C49 ZrSi2(010)/cubic BaZrO3(100) by r2SCAN+rVV10 with HSE06 band edges (remark: this method failed a lab check: a barrier's change between two metals on one substrate) => Ec − EF at the interface 0.86 eV, EF − Ev at the interface 3.82 eV
cubic VH2(110)/zircon-type HfSiO4(100) by r2SCAN+rVV10 with HSE06 band edges (remark: this method failed a lab check: a barrier's change between two metals on one substrate) => Ec − EF at the interface 2.32 eV, EF − Ev at the interface 4.97 eV
Pt(111) on top of BaWO4(001) (scheelite structure) by r2SCAN+rVV10 with HSE06 band edges => Ec − EF at the interface 2.76 eV
L12 NbRh3(110)/rhombohedral B6As(10-11) by r2SCAN+rVV10 with HSE06 band edges (remark: this method failed a lab check: a barrier's change between two metals on one substrate) => Ec − EF at the interface 1.66 eV, EF − Ev at the interface 1.73 eV
amorphous Tb0.7B0.3O1.5 on GaN by r2SCAN with hybrid band edges (remark: a learned potential made the glass; this method failed a lab check: barrier for electrons; 4f levels left out) => barrier height for electrons going from the semiconductor to the insulator 1.952 eV
CuZn(110) on top of YF3(010) (β-YF3 structure) by r2SCAN+rVV10 with HSE06 band edges => Ec − EF at the interface 3.89 eV
monolayer GeSe/PdTe2 by r2SCAN+rVV10 with HSE06 band edges (remark: this method failed a lab check: a barrier's change between two contacts, against spectra) => Ec − EF at the interface 1.279 eV, EF − Ev at the interface 0.591 eV
ZrSi on Si(001), with segregated Hf by r2SCAN with HSE06 band edges (remark: this method failed its lab check) => Ec − EF at the interface 0.44 eV, EF − Ev at the interface 0.67 eV
monolayer arsenene on HfSiS by r2SCAN+rVV10 with HSE06 band edges (remark: this method failed a lab check: a barrier's change between two contacts, against spectra) => Ec − EF at the interface 1.193 eV, EF − Ev at the interface 0.911 eV
monolayer MoSSe (S side down)/TaN(110) by r2SCAN+rVV10 with HSE06 band edges (remark: this method failed a lab check: a barrier's change between two contacts, against spectra) => Ec − EF at the interface 0.649 eV, EF − Ev at the interface 1.298 eV
tetragonal Nb5Te4(100)/cubic ZrO2(110) by r2SCAN+rVV10 with HSE06 band edges (remark: this method failed a lab check: a barrier's change between two metals on one substrate) => Ec − EF at the interface 0.47 eV, EF − Ev at the interface 4.53 eV
fcc Al(100)/orthorhombic GeAsSe(001) by r2SCAN+rVV10 with HSE06 band edges (remark: this method failed a lab check: a barrier's change between two metals on one substrate) => Ec − EF at the interface 1.10 eV, EF − Ev at the interface 1.18 eV
monolayer MoS2–a-Zr0.9Mg0.1O1.9 interface by r2SCAN with hybrid band edges (remark: a learned potential made the glass; this method failed its lab check) => barrier height for electrons going from the semiconductor to the insulator 2.022 eV, barrier height for holes going from the semiconductor to the insulator 1.409 eV
Hf3Ge2 on top of O-terminated diamond(100) by r2SCAN with HSE06 band edges (remark: this method failed its lab check) => Ec − EF at the interface 3.22 eV, EF − Ev at the interface 2.07 eV
cubic CoSi2(111)/stannite Cu2CdSnTe4(001) by r2SCAN+rVV10 with HSE06 band edges (remark: this method failed a lab check: a barrier's change between two metals on one substrate) => Ec − EF at the interface 0.41 eV, EF − Ev at the interface 0.11 eV
Ru(0001) on top of Zr-terminated CaZrO3(010) (orthorhombic perovskite structure) by r2SCAN+rVV10 with HSE06 band edges => Ec − EF at the interface 2.35 eV
4H-SiC–a-CaZrO3 interface by r2SCAN with hybrid band edges (remark: a learned potential made the glass; this method failed a lab check: barrier for electrons) => barrier height for electrons going from the semiconductor to the insulator 0.176 eV
La4Rh3 on top of c-BN(110) by r2SCAN with HSE06 band edges (remark: this method failed its lab check) => Ec − EF at the interface 2.27 eV, EF − Ev at the interface 3.51 eV
ErZn12 on top of AlGaN2(10-10) by r2SCAN with HSE06 band edges (remark: this method failed its lab check; 4f levels left out) => Ec − EF at the interface 2.12 eV, EF − Ev at the interface 2.06 eV
AlGaAs2–a-Ga2O3 interface by r2SCAN with hybrid band edges (remark: a learned potential made the glass; this method failed its lab check) => barrier height for electrons going from the semiconductor to the insulator -0.785 eV, barrier height for holes going from the semiconductor to the insulator 3.735 eV
cubic FeNi3(100)/spinel MgSc2S4(100) by r2SCAN+rVV10 with HSE06 band edges (remark: this method failed a lab check: a barrier's change between two metals on one substrate) => Ec − EF at the interface 0.26 eV, EF − Ev at the interface 2.35 eV
Au(111) on LaOBr(001) (matlockite structure) by r2SCAN+rVV10 with HSE06 band edges => Ec − EF at the interface 2.17 eV
PtSn on top of AlP(110) by r2SCAN with HSE06 band edges (remark: this method failed its lab check) => Ec − EF at the interface 0.89 eV, EF − Ev at the interface 1.37 eV
cubic CoSi2(111)/β-Zr2N2S(0001) by r2SCAN+rVV10 with HSE06 band edges (remark: this method failed a lab check: a barrier's change between two metals on one substrate) => Ec − EF at the interface 0.04 eV, EF − Ev at the interface 1.39 eV